First-principles data

With DFT (PBE), we obtain for a (110)-oriented surface of InPtLa₂ [Fm-3m] an E_vac − E_F of 2.8 eV. Calculations on a (111)-oriented surface of LaBaLi₂Ge₃ [Cmcm] with DFT (PBE) yield an E_vac − E_F of 2.8 eV. Calculations on a (110)-oriented surface of L21 AlCuAu₂ with r2SCAN meta-GGA yield an E_vac − E_F of 4.9 eV. Calculations on the (100) surface of RaBaPt2P2 [P21] with r2SCAN meta-GGA yield an E_vac − E_F of 1.3 eV. With r2SCAN meta-GGA, we obtain for a (10-14)-oriented surface of GaCu₂Ba [R-3m] an E_vac − E_F of 2.7 eV. Calculations on the (101) surface of SrPdBi [Pnma] with r²SCAN+rVV10 yield an E_vac − E_F of 2.8 eV. Calculations on a (0001)-oriented surface of Th₃KAs₄ [R-3m] with r2SCAN meta-GGA yield an E_vac − E_F of 1.1 eV. With DFT (PBE), we obtain for the (211) surface of B2 YIn [Pm-3m] an E_vac − E_F of 3.3 eV. Calculations on a (0001)-oriented surface of Ir₂Ca₂I [P-6m2] with r2SCAN meta-GGA yield an E_vac − E_F of 4.1 eV. With r²SCAN+rVV10, we obtain for a (111)-oriented surface of Ga₂Os [Fddd] an E_vac − E_F of 4.6 eV. Calculations on a (310)-oriented surface of Nb [Im-3m] with DFT (PBE) yield an E_vac − E_F of 3.7 eV. As measured, it has a work function of 4.18 eV (single crystal, (310) face, thermionic emission). Calculations on a (10-11)-oriented surface of Cu₂La [P6/mmm] with DFT (PBE) yield an E_vac − E_F of 3.1 eV. Calculations on a (100)-oriented surface of IrRe [Pmma] with r2SCAN meta-GGA yield an E_vac − E_F of 5.5 eV. Calculations on a (0001)-oriented surface of Au₄YCs [P6/mmm] with r2SCAN meta-GGA yield an E_vac − E_F of 1.3 eV. Calculations on a (10-12)-oriented surface of PdLaP [P6₃/mmc] with r2SCAN meta-GGA yield an E_vac − E_F of 3.0 eV. With DFT (PBE), we obtain for a (101)-oriented surface of Th₂Ge [I4/mcm] an E_vac − E_F of 3.0 eV. With DFT (PBE), we obtain for the (111) surface of IrBe [Cmcm] an E_vac − E_F of 5.2 eV. Calculations on a (210)-oriented surface of ThAs [Pm-3m] with DFT (PBE) yield an E_vac − E_F of 3.1 eV. With r²SCAN+rVV10, we obtain for a (310)-oriented surface of SnLa₄ [I4/m] an E_vac − E_F of 3.0 eV. Calculations on a (001)-oriented surface of Au₈Mg [C2/m] (another cut of the same face) with r2SCAN meta-GGA yield an E_vac − E_F of 5.2 eV. Calculations on the (20-23) surface of AcGaGe [P6/mmm] with r2SCAN meta-GGA yield an E_vac − E_F of 3.6 eV. With DFT (PBE), we obtain for a (001)-oriented surface of ZrTe₃ [P2₁/m] an E_vac − E_F of 4.9 eV. With r²SCAN+rVV10, we obtain for a (100)-oriented surface of L10 GaTi an E_vac − E_F of 4.6 eV. With r2SCAN meta-GGA, we obtain for a (131)-oriented surface of IrLaSi₂ [Cmcm] an E_vac − E_F of 3.7 eV.